DFT results

When RbSrNbS4 (P21/m) is calculated with r2SCAN+rVV10, the mean Bader basin volume (Rb) is 28.5 Å³, the mean Bader basin volume (Sr) is 19.3 Å³, the mean Bader basin volume (Nb) is 14.0 Å³ and the mean Bader basin volume (S) is 35.5 Å³.
When NbP2NCl12 (C2/c) is calculated with r2SCAN+rVV10, the mean Bader basin volume (Nb) is 10.7 Å³, the mean Bader basin volume (P) is 5.0 Å³, the mean Bader basin volume (N) is 17.7 Å³ and the mean Bader basin volume (Cl) is 30.7 Å³.
When RbCeSeS (R3m) is calculated with r2SCAN+rVV10, the mean Bader basin volume (Rb) is 28.6 Å³, the mean Bader basin volume (Ce) is 21.3 Å³, the mean Bader basin volume (Se) is 39.4 Å³ and the mean Bader basin volume (S) is 35.6 Å³.
We ran r2SCAN on CaAg$_2$MgF$_6$ (P2$_1$/c) and found that its mean Bader basin volume (Ag) is 18.9 Å³, its mean Bader basin volume (Ca) is 11.2 Å³, its mean Bader basin volume (Mg) is 4.4 Å³ and its mean Bader basin volume (F) is 13.5 Å³.
When ZrRh4Zn2Ga (P4/mmm) is calculated with r2SCAN, the mean Bader basin volume (Zr) is 11.9 Å³, the mean Bader basin volume (Rh) is 17.2 Å³, the mean Bader basin volume (Zn) is 11.2 Å³ and the mean Bader basin volume (Ga) is 11.3 Å³.
When ZnN$_2$H$_4$Te (P2$_1$) is calculated with r2SCAN+rVV10, the mean Bader basin volume (Zn) is 15.5 Å³, the mean Bader basin volume (N) is 14.4 Å³, the mean Bader basin volume (H) is 4.0 Å³ and the mean Bader basin volume (Te) is 42.1 Å³.
We ran r2SCAN+rVV10 on Tl3LaBr6 (P21/c) and found that its mean Bader basin volume (Tl) is 32.3 Å³, its mean Bader basin volume (La) is 21.6 Å³ and its mean Bader basin volume (Br) is 40.1 Å³.
We ran r2SCAN on γ-LiAlSiO$_4$ and found that its mean Bader basin volume (Li) is 3.2 Å³, its mean Bader basin volume (Al) is 3.5 Å³, its mean Bader basin volume (Si) is 2.8 Å³ and its mean Bader basin volume (O) is 17.8 Å³.
We ran r2SCAN+rVV10 on Y3Te2Se (C2/m) and found that its mean Bader basin volume (Y) is 17.0 Å³, its mean Bader basin volume (Te) is 40.0 Å³ and its mean Bader basin volume (Se) is 32.1 Å³.
When Ba$_3$HfNb$_4$O$_{15}$ (P4bm) is calculated with r2SCAN, the mean Bader basin volume (Ba) is 22.7 Å³, the mean Bader basin volume (Hf) is 9.8 Å³, the mean Bader basin volume (Nb) is 9.1 Å³ and the mean Bader basin volume (O) is 14.1 Å³.
When MgPtZn$_2$ (Fm$\bar{3}$m) is calculated with r2SCAN, the mean Bader basin volume (Mg) is 5.4 Å³, the mean Bader basin volume (Pt) is 24.7 Å³ and the mean Bader basin volume (Zn) is 14.5 Å³.
When BaSrSn$_3$ (Cmcm) is calculated with r2SCAN, the mean Bader basin volume (Ba) is 31.1 Å³, the mean Bader basin volume (Sr) is 22.6 Å³ and the mean Bader basin volume (Sn) is 42.3 Å³.
When V$_2$WRu (Fm$\bar{3}$m) is calculated with r2SCAN, the mean Bader basin volume (V) is 9.6 Å³, the mean Bader basin volume (W) is 18.1 Å³ and the mean Bader basin volume (Ru) is 18.1 Å³.
We ran r2SCAN on FeRh2Pt (Pmm2) and found that its mean Bader basin volume (Fe) is 10.1 Å³, its mean Bader basin volume (Rh) is 14.3 Å³ and its mean Bader basin volume (Pt) is 16.9 Å³.
We ran r2SCAN on MnPS (P2$_1$/c) and found that its mean Bader basin volume (Mn) is 9.8 Å³, its mean Bader basin volume (P) is 16.8 Å³ and its mean Bader basin volume (S) is 18.2 Å³.
When Ba3Sn2Sb4 (C2/c) is calculated with r2SCAN+rVV10, the mean Bader basin volume (Ba) is 30.9 Å³, the mean Bader basin volume (Sn) is 29.4 Å³ and the mean Bader basin volume (Sb) is 50.5 Å³.
When K$_2$Ni$_2$CrSe$_4$ (C2/m) is calculated with r2SCAN, the mean Bader basin volume (K) is 20.7 Å³, the mean Bader basin volume (Ni) is 13.1 Å³, the mean Bader basin volume (Cr) is 11.2 Å³ and the mean Bader basin volume (Se) is 30.3 Å³.
When Ti$_3$Nb (I4/mmm) is calculated with r2SCAN, the mean Bader basin volume (Ti) is 14.6 Å³ and the mean Bader basin volume (Nb) is 26.5 Å³.
When SrCaAg2 (Pmma) is calculated with r2SCAN, the mean Bader basin volume (Sr) is 22.4 Å³, the mean Bader basin volume (Ca) is 17.3 Å³ and the mean Bader basin volume (Ag) is 38.7 Å³.
When HgSn$_2$Bi$_2$ (P4/mbm) is calculated with r2SCAN+rVV10, the mean Bader basin volume (Hg) is 32.3 Å³, the mean Bader basin volume (Sn) is 26.4 Å³ and the mean Bader basin volume (Bi) is 32.0 Å³.
We ran r2SCAN on La2Mn3Cu9As7 (P-6) and found that its mean Bader basin volume (La) is 20.9 Å³, its mean Bader basin volume (Mn) is 12.4 Å³, its mean Bader basin volume (Cu) is 13.0 Å³ and its mean Bader basin volume (As) is 20.9 Å³.
We ran r2SCAN on double perovskite Ba$_2$LuSbO$_6$ and found that its mean Bader basin volume (Ba) is 22.4 Å³, its mean Bader basin volume (Lu) is 11.3 Å³, its mean Bader basin volume (Sb) is 8.7 Å³ and its mean Bader basin volume (O) is 13.6 Å³.
We ran r2SCAN on Sc6CO3N2 (C2/m) and found that its mean Bader basin volume (Sc) is 9.1 Å³, its mean Bader basin volume (C) is 15.5 Å³, its mean Bader basin volume (O) is 13.0 Å³ and its mean Bader basin volume (N) is 13.9 Å³.
We ran r2SCAN on La2Ni4PdP3 (P-4m2) and found that its mean Bader basin volume (La) is 19.2 Å³, its mean Bader basin volume (Ni) is 12.4 Å³, its mean Bader basin volume (Pd) is 16.9 Å³ and its mean Bader basin volume (P) is 17.5 Å³.
When Cs$_2$AgP (Cmcm) is calculated with r2SCAN+rVV10, the mean Bader basin volume (Cs) is 36.3 Å³, the mean Bader basin volume (Ag) is 28.0 Å³ and the mean Bader basin volume (P) is 34.5 Å³.
We ran r2SCAN on Sr$_3$Al$_4$ (Immm) and found that its mean Bader basin volume (Sr) is 23.4 Å³ and its mean Bader basin volume (Al) is 37.4 Å³.
We ran r2SCAN on Ti3PdC2 (P63/mmc) and found that its mean Bader basin volume (Ti) is 8.7 Å³, its mean Bader basin volume (Pd) is 21.4 Å³ and its mean Bader basin volume (C) is 12.7 Å³.
We ran r2SCAN+rVV10 on PbTiO$_3$ (P2$_1$/m) and found that its mean Bader basin volume (Pb) is 22.5 Å³, its mean Bader basin volume (Ti) is 7.2 Å³ and its mean Bader basin volume (O) is 13.3 Å³.
When CaB2C6 (Fmm2) is calculated with r2SCAN, the mean Bader basin volume (Ca) is 14.5 Å³, the mean Bader basin volume (B) is 3.3 Å³ and the mean Bader basin volume (C) is 13.6 Å³.
We ran r2SCAN on Au$_6$Zn$_8$Ge (R$\bar{3}$) and found that its mean Bader basin volume (Au) is 22.2 Å³, its mean Bader basin volume (Zn) is 13.8 Å³ and its mean Bader basin volume (Ge) is 16.4 Å³.
When C10H10CoN12O2 (P21/c) is calculated with r2SCAN+rVV10, the mean Bader basin volume (Co) is 9.4 Å³, the mean Bader basin volume (C) is 8.8 Å³, the mean Bader basin volume (O) is 17.6 Å³, the mean Bader basin volume (N) is 13.5 Å³ and the mean Bader basin volume (H) is 4.3 Å³.
When CrTiO$_3$ (P1) is calculated with r2SCAN+U, the mean Bader basin volume (Cr) is 7.8 Å³, the mean Bader basin volume (Ti) is 8.1 Å³ and the mean Bader basin volume (O) is 11.8 Å³.